Calculated properties

| formula | symmetry | case | expt. | functional | result |
|---|---|---|---|---|---|
| α-rhombohedral B | - | +1.5% uniaxial strain along [11-20] | unstrained B (β, R-3m): band gap = 1.5 eV (300 K) | HSE06 | calculated band gap 2.18 eV |
| cubic Zr3TiO | Pm-3m, cubic | - | - | LDA | density of states within about 0.2 eV of the Fermi level 0.849 states/eV per atom |
| V3Al | P4/mmm | -1.6% biaxial strain in the (100) plane | - | MACE-MPA-0 (machine-learned potential) | lowest optical phonon at the zone centre (negative if imaginary) 143.9 cm⁻¹ |
| rhombohedral In2Al3Sb5 | R-3m, rhombohedral | - | - | LDA | density of states within about 0.2 eV of the Fermi level 0.604 states/eV per atom |